formula; symmetry; system; method; remark; result
CuAl3 intermetallic; P-3m1; (10-10) face, 4.8 Å thin film; PBE; doubtful: the k-mesh, or the interpolation on it, may be too coarse; mean density of states in a window of roughly ±0.2 eV centred on E_F 0.209 states/eV per atom
NbSbF; R3m; (11-20) surface, 7.6 Å film; PBEsol; -; mean density of states in a window of roughly ±0.2 eV centred on E_F 0.624 states/eV per atom
rutile vanadium dioxide; P42/mnm; (100) face, 4.6 Å thin film; LDA; -; "mean density of states in a window of roughly ±0.2 eV centred on E_F 0.427 states/eV per atom; degree of spin polarisation around E_F 97.70 %; maximum atom-resolved spin moment 1.139 μB"
tungsten manganese cobalt phosphide WMnCo2P2; Pmn21; (100) face, 3.5 Å thin film; PBEsol; -; "mean density of states in a window of roughly ±0.2 eV centred on E_F 0.832 states/eV per atom; degree of spin polarisation around E_F -28.03 %; maximum atom-resolved spin moment 2.822 μB"
WMo2 intermetallic; I4/mmm; (001) face, 4.7 Å thin film; LDA; -; mean density of states in a window of roughly ±0.2 eV centred on E_F 2.034 states/eV per atom
InGaBi2; R-3m; (11-20) surface, 6.4 Å film; PBE; doubtful; mean density of states in a window of roughly ±0.2 eV centred on E_F 0.549 states/eV per atom
WCo intermetallic; P-6m2; (11-20) face, 4.0 Å thin film; RPBE; -; "mean density of states in a window of roughly ±0.2 eV centred on E_F 1.126 states/eV per atom; degree of spin polarisation around E_F -15.32 %; maximum atom-resolved spin moment 1.239 μB"
DyNiSb; F-43m; -; PW91; -; "mean density of states in a window of roughly ±0.2 eV centred on E_F 2.430 states/eV per atom; average v_F 0.312 10⁵ m/s; degree of spin polarisation around E_F -93.68 %; maximum atom-resolved spin moment 5.112 μB"
molybdenum selenide Mo3Se4; R-3m; ultrathin sheet, 1 ML; optB88-vdW; -; mean density of states in a window of roughly ±0.2 eV centred on E_F 0.622 states/eV per atom
NiAl2 intermetallic; P-3m1; -; PBEsol; -; "mean density of states in a window of roughly ±0.2 eV centred on E_F 0.385 states/eV per atom; average v_F 6.347 10⁵ m/s"
calcium cobalt nickel arsenide CaCoNiAs2; I-4m2; -; PBEsol; -; "mean density of states in a window of roughly ±0.2 eV centred on E_F 0.774 states/eV per atom; degree of spin polarisation around E_F -33.37 %; maximum atom-resolved spin moment 0.640 μB"
GeNiPtSi; P21/m; (010) face, 7.2 Å thin film; r²SCAN; -; mean density of states in a window of roughly ±0.2 eV centred on E_F 0.525 states/eV per atom
B2 ruthenium aluminide; Pm-3m; -; PBE; -; "mean density of states in a window of roughly ±0.2 eV centred on E_F 0.766 states/eV per atom; average v_F 5.735 10⁵ m/s"
HfSnSe2Te2; Pm; -; r²SCAN; -; mean density of states in a window of roughly ±0.2 eV centred on E_F 0.238 states/eV per atom
orthorhombic platinum silicide; -; -; RPBE; -; mean density of states in a window of roughly ±0.2 eV centred on E_F 0.222 states/eV per atom
manganese(II) selenide; -; (001)-oriented slab, ca. 10 Å thick, outermost manganese exchanged for iron; LDA; doubtful; "mean density of states in a window of roughly ±0.2 eV centred on E_F 1.367 states/eV per atom; degree of spin polarisation around E_F -58.29 %; maximum atom-resolved spin moment 3.333 μB"
AuCu; P-6m2; (11-20) surface, 4.3 Å film; PBE; doubtful; mean density of states in a window of roughly ±0.2 eV centred on E_F 0.247 states/eV per atom
HfRu; -; (110) film, about 11 Å thick, with Li for the outermost Hf; PBEsol+SOC; -; mean density of states in a window of roughly ±0.2 eV centred on E_F 0.788 states/eV per atom
Nb2CN; Imm2; (100) surface, 4.5 Å film; PBE; -; mean density of states in a window of roughly ±0.2 eV centred on E_F 0.731 states/eV per atom
half-Heusler BiLuPt; F-43m; (110) face, 11.8 Å thin film; optB88-vdW; -; mean density of states in a window of roughly ±0.2 eV centred on E_F 0.210 states/eV per atom
VSb2; I4/mcm; (101) surface, 6.3 Å film; r²SCAN; doubtful; "mean density of states in a window of roughly ±0.2 eV centred on E_F 0.509 states/eV per atom; degree of spin polarisation around E_F 15.40 %; maximum atom-resolved spin moment 1.773 μB"
tungsten molybdenum chromium nitride WMo2CrN4; P-3m1; (11-20) face, 4.2 Å thin film; PBE; doubtful; mean density of states in a window of roughly ±0.2 eV centred on E_F 0.690 states/eV per atom
rock salt scandium phosphide; Fm-3m; (001) face, 10.5 Å thin film; vdW-DF-cx; -; mean density of states in a window of roughly ±0.2 eV centred on E_F 0.129 states/eV per atom
AgCu2Sn intermetallic; Pmn21; -; PBE; -; mean density of states in a window of roughly ±0.2 eV centred on E_F 0.279 states/eV per atom